r2SCAN gives Zr2CuSi2 (space group C2/m, #12) a mean Bader charge (Zr) of 1.39 e, a mean Bader charge (Cu) of -0.64 e and a mean Bader charge (Si) of -1.07 e.